HISS predicts that a Mg_Ga substituent at a Ga dangling-bond site with three N back-bonds near the Si3N4/polar-GaN interfaces (interface 1 (Si3N4 on Ga-polar GaN(0001)), 0.6 Å into the GaN) (remark: one site in one model; shallow levels aren't counted; the defect moves or rebonds away from this site) has an energetically favoured charge state with EF at the top of the GaN valence band of 0.00 e and a q (EF at GaN CBM) of -2 e. ωB97M-V/C-PCM//B3LYP-D4 predicts that HF2⁻-induced splitting of Ga(OH)F(H2O)-OGa(OH)2(H2O) (Ga2O3 model cluster) at its Ga–O bond under aqueous conditions (3 additional explicit water molecules, 1 M etchant, pathway in which the metal first binds the incoming group) (remark: this method missed its lab check; includes the metal's uptake of water; the metal may hold too few waters; forms with a further bridge, which can be much lower, were left out) has a product-complex free energy at 25 °C, referenced to the free reactants of -57.4 kJ/mol.